Computed values

Task: estimate the r²SCAN shifted to the HSE06 gap result for CsEu(BH<sub>4</sub>)<sub>3</sub> in P2<sub>1</sub>2<sub>1</sub>2.
Answer: refractive index at 589 nm for light polarized along a 1.66, b-axis refractive index at 589 nm 1.67 and index of refraction along c at a wavelength of 589 nm 1.66

Q: What does r²SCAN+rVV10 shifted to the HSE06 gap give for SrCu<sub>2</sub>Te<sub>2</sub> in P-3m1?
A: The refractive index at 589 nm (E ⊥ c) is 3.27 and the index of refraction along c at a wavelength of 589 nm is 3.29.

Task: estimate the r²SCAN+rVV10 shifted to the HSE06 gap result for Tl<sub>2</sub>Ac<sub>2</sub>PaS<sub>6</sub> in C2/m.
Answer: refractive index (589 nm, nearly ⊥ ab plane) 2.31, n(589 nm) at 7° from the a axis 2.44 and b-axis refractive index at 589 nm 2.45

Q: What does r²SCAN shifted to the HSE06 gap give for Cu<sub>3</sub>TaTe<sub>2</sub>S<sub>2</sub> in Cmm2?
A: The refractive index at 589 nm for light polarized along a is 3.27, the b-axis refractive index at 589 nm is 2.97 and the index of refraction along c at a wavelength of 589 nm is 3.02.

Q: What does r²SCAN+U shifted to the HSE06 gap give for CaFe<sub>5</sub>O<sub>7</sub> in P2<sub>1</sub>/m?
A: The index of refraction along c at a wavelength of 589 nm is 1.53, the b-axis refractive index at 589 nm is 2.32 and the RI (589 nm, ⊥ bc plane) is 2.41.

Task: estimate the r²SCAN shifted to the HSE06 gap result for SrY2PdO5 in P4/mbm.
Answer: refractive index at 589 nm (E ⊥ c) 2.12 and index of refraction along c at a wavelength of 589 nm 2.20

Task: estimate the r²SCAN+rVV10 shifted to the HSE06 gap result for Cs3Cd2Br3Cl4 in Immm.
Answer: refractive index at 589 nm for light polarized along a 1.80, b-axis refractive index at 589 nm 1.84 and index of refraction along c at a wavelength of 589 nm 1.83

Task: estimate the r²SCAN+rVV10 shifted to the HSE06 gap result for Ca<sub>4</sub>BiTe<sub>2</sub>I in I4/mmm.
Answer: refractive index at 589 nm (E ⊥ c) 3.00 and index of refraction along c at a wavelength of 589 nm 2.98

Task: estimate the r²SCAN shifted to the HSE06 gap result for Cu17Mg7O24 in Pmm2.
Answer: refractive index at 589 nm for light polarized along a 3.07, b-axis refractive index at 589 nm 2.32 and index of refraction along c at a wavelength of 589 nm 2.11

Task: estimate the r²SCAN+rVV10 shifted to the HSE06 gap result for NbICl<sub>3</sub> in Immm.
Answer: refractive index at 589 nm for light polarized along a 2.78, b-axis refractive index at 589 nm 2.51 and index of refraction along c at a wavelength of 589 nm 2.43

Q: What does r²SCAN shifted to the HSE06 gap give for Cu<sub>2</sub>HgGeTeS<sub>3</sub> in Cm?
A: The b-axis refractive index at 589 nm is 3.14, the refractive index at 589 nm for light polarized along a is 3.43 and the n(589 nm, E ⊥ ab) is 3.62.

Task: estimate the r²SCAN shifted to the HSE06 gap result for Pd<sub>2</sub>V<sub>2</sub>O<sub>7</sub> in C2/c.
Answer: refractive index at 589 nm for light polarized along a 2.00, n(589 nm, E ⊥ ab) 2.56 and b-axis refractive index at 589 nm 2.58

Task: estimate the r²SCAN+rVV10 shifted to the HSE06 gap result for LaGdCl<sub>3</sub> in C2/m.
Answer: n(589 nm) at 30° from the a axis 2.02, real part of the refractive index at 589 nm with the electric field 22° off the b axis 2.76 and refractive index n for 589 nm light polarised at 47° to the c axis 2.22

Task: estimate the r²SCAN+rVV10 shifted to the HSE06 gap result for BaAg<sub>2</sub>SiTe<sub>2</sub>Se<sub>2</sub> in C2.
Answer: b-axis refractive index at 589 nm 2.91, n(589 nm) at 27° from the a axis 3.07 and refractive index n for 589 nm light polarised at 15° to the c axis 3.25

Q: What does r²SCAN+rVV10 shifted to the HSE06 gap give for Ag<sub>2</sub>CuRhCl<sub>6</sub> in P1?
A: The n(589 nm) at 30° from the a axis is 2.45, the real part of the refractive index at 589 nm with the electric field 53° off the b axis is 2.53 and the refractive index n for 589 nm light polarised at 37° to the c axis is 2.71.

Task: estimate the r²SCAN+rVV10 shifted to the HSE06 gap result for KGaI<sub>4</sub> in P2<sub>1</sub>/c.
Answer: n(589 nm) at 24° from the a axis 2.01, refractive index n for 589 nm light polarised at 17° to the c axis 2.03 and b-axis refractive index at 589 nm 2.04